DFT results

CsPdBr3 (C2/m, #12)
functional: rev-vdW-DF2
remark: doubtful: it includes the strain energy of another functional's geometry
ΔHf: -1.14 eV/atom

K2TlBr3 (Immm), (010) surface, 13.1 Å film
functional: HSE06
ionization energy: 6.20 eV

Hf3PtCu2Zn3 (P-62m, #189), Cd replacing Zn, 16.7% Cd-doped
functional: r²SCAN
a-axis lattice constant: 6.923 angstrom
lattice parameter c: 3.567 angstrom
⟨d⟩ from the doped site to its 4 NNs: 2.682 angstrom
change in cell volume per atom: 1.891 %

Ba2CdPoO6 (Fm-3m, #225)
functional: r2SCAN0
calculated highest occupied to lowest unoccupied eigenvalue gap: 2.235 eV

Ti2SnS2SeTe3 (P1, #1)
functional: r2SCAN+D3(BJ)
DOS within ~0.4 eV of EF: 0.408 states/eV per atom
Ti3S2SeTe3–Sn3S2SeTe3 mixing energy (R3 endmembers as reference): 43.82 meV atom⁻¹

Zn2OSe (I-42d, #122)
functional: GGA-PBEsol
remark: without LO-TO splitting
highest-frequency Γ mode without LO–TO splitting: 452 cm⁻¹

Sc5Pd2As (Fmmm, #69)
functional: GGA-PBEsol
DOS within ~0.4 eV of EF: 0.964 states/eV per atom

Co2NiPtB4 (Cm)
functional: r²SCAN
remark: doubtful: the cell and its end members may not have kept one structure
CoNiB2–CoPtB2 mixing energy (C2/m endmembers as reference): 13.10 meV atom⁻¹

TiNiAl5 (Cm)
functional: GGA-PBEsol
a-axis lattice constant: 4.898 angstrom
lattice constant b: 2.806 angstrom
lattice parameter c: 15.55 angstrom
density: 3.773 g/cc
⟨dNN⟩: 2.672 angstrom
mean nearest-neighbour (NN) distance of nickel for a coordination number of 12: 2.669 angstrom

NbMo4(100) surface (I4/m, #87), slab thickness = 10.6 Å
functional: GGA-PBEsol
E_surf: 3.39 J m⁻²

V7Fe6 (R-3m), (10-11) surface, 8.0 Å film
functional: r²SCAN
remark: doubtful
magnetic moment per atom: 1.15 μ_B/atom

θ-tantalum nitride(11-20) surface (P-6m2, #187), slab thickness = 4.4 Å
functional: r²SCAN
E_surf: 3.51 J m⁻²